Within PET-OMAD-S+D3(BJ) (machine-learned potential), bismuthinite (Bi2S3) [Pnma] ((100) plane strained biaxially by -1.5%) is found to have an energy relative to the unstrained cell of 3.353 meV/atom and a mean in-plane stress, positive in tension of -1.596 GPa.
Within PET-OMAD-S (machine-learned potential), Sr2Zn2As3 [C2/m] (-3.6% biaxial strain in the (001) plane, other dimensions held) is found to have an energy relative to the unstrained cell of 25.79 meV/atom and a mean in-plane stress, positive in tension of -5.375 GPa.